* hexagonal SiC in No. 186, Sb_Si at the (4,4) quadruple Shockley stacking fault (4SSF) on (0001), 4H polytype, Zhdanov numbers counted towards the Si face, charge +1: PBEsol on rescaled r²SCAN geometries (VASP) (remark: not checked against measurements; uncertain by about 0.01 eV from the potential step across the fault) segregation energy (on the site nearest the fault plane, negative if bound, from the bulk's hexagonal site, from the side of the polar fault on which the guest's energy is lower) 0.129 eV, segregation energy (on the lowest site near the fault, negative if bound, from the bulk's hexagonal site, from the side of the polar fault on which the guest's energy is lower) 0.117 eV